[r2SCAN+rVV10] hydroxylated (101) face of α-cristobalite SiO2 with 4.9 OH nm⁻² present as single silanols, gain peak (mostly the bend of OH bonded to Si) in the infrared difference spectrum (after less before, reacting groups only, field normal to the surface, 20 cm-1 line width) of the step O-SiH2I* + H2O → O-SiH2(OH)* + HI (earlier: SiH2I2 binds at O-H and loses I as HI), cell area 1.6 nm² (remark: not checked against measurements; the product may have lower forms): infrared intensity gained (per cell, as that of one line of the same height) = 3.8 km/mol